First-principles data

r²SCAN+rVV10 predicts that the reaction Ru(tmm)(CO)3 → Ru(tmm)(CO)2* + CO* (Ru(tmm)(CO)3 = tricarbonyl(trimethylenemethane)ruthenium) at a full inhibitor layer of diethyl sulfide (bound by Et2S → C2H5S* + C2H5*; 2.2 per nm²) on clean TiN(100) (cell footprint 1.78 nm²) (remark: not checked against measurements; a higher saddle may lie on the way; an unconfirmed saddle; other bonds change too) has an ETS relative to the separated reactants of 1.22 eV, an activation energy from the adsorbed state of 2.13 eV and an increase in TS energy caused by the inhibitor, relative to the uninhibited surface, each at its best site of 1.99 eV.